Simulation summary

crystal & space group & case & functional & result \\
\hline
BaSrCuAsO & #2 & - & SevenNet-0+D3(BJ) (machine-learned potential) & volume 22 Å^3/atom \\
LaHAt2 & #160 & - & HSE06+D3 & volume 32 Å^3/atom \\
K6Na6BiP3 & #8 & - & DFT (PBEsol) & E_f -0.3 eV per atom \\
InGa5Al2P2As6 & #42 & biaxial ε∥ = -3%, (001) plane & r2SCAN meta-GGA & longest Ga–X distance (X = first-shell neighbor) 2.430 Å; perpendicular strain ε⊥ along the (001) normal 2.720 % \\